Computed values

harmonic transition-state theory on RPBE//rev-vdW-DF2 run on H2* + Cl* → HCl* + H* on CoAl(110) (Al/Co termination, precovered with 7.7 Cl per nm²), in-plane cell area 0.91 nm² (remark: DFT didn't follow the whole path) finished: log10 of the site-normalized backward rate constant in s⁻¹ at unit coverages, 300 °C = 3.4